Calculated properties

1. Gd3La5O12 (space group P1): HSE06 calculated direct band gap 5.15 eV
2. CsTlMoCl6 (space group P312): HSE06 calculated direct band gap 1.22 eV
3. Ag2BaGeS2Se2 (space group C2): HSE06 calculated direct band gap 1.69 eV, calculated Eg^SOC 1.24 eV
4. F2O6PtS2 (space group P-3): HSE06 calculated direct band gap 4.26 eV